Calculated properties

According to DFT (PBEsol), ordered HgS0.5Te0.5 (space group Pmn21) has a maximum phonon frequency at Γ (simulation cell) of 260.7 cm⁻¹. According to DFT (PBE), ScAl2InN4 (space group Cm) has a maximum phonon frequency at Γ (simulation cell) of 673.6 cm⁻¹ and a mixing enthalpy with respect to C2/m Sc3InN4 and C2/m Al3InN4 of 49.59 meV/atom. At the SevenNet-0 (machine-learned potential) level, Ca2ZrTiO6 (space group Fm-3m) shows a maximum phonon frequency at Γ (simulation cell) of 866.8 cm⁻¹. At the revPBE level, BST50 (space group R3m) shows a maximum phonon frequency at Γ (simulation cell) of 766.7 cm⁻¹. According to DFT (PBEsol), ordered Sn0.5Ge0.5O2 (space group F222) has a maximum phonon frequency at Γ (simulation cell) of 801.2 cm⁻¹ and a mixing enthalpy with respect to I41/amd SnO2 and I41/amd GeO2 of 50.82 meV/atom. At the MACE-MPA-0 (machine-learned potential) level, ZnCdSnO4 (space group Pmc21) shows a maximum phonon frequency at Γ (simulation cell) of 619.3 cm⁻¹. At the DFT (PBE) level, defect chalcopyrite CdAl2Te4 (space group I-4) shows a maximum phonon frequency at Γ (simulation cell) of 313.6 cm⁻¹. At the r2SCAN meta-GGA level, CdAsP (space group I212121) shows a maximum phonon frequency at Γ (simulation cell) of 364.2 cm⁻¹ and a mixing enthalpy with respect to I4122 CdAs2 and I4122 CdP2 of 22.39 meV/atom.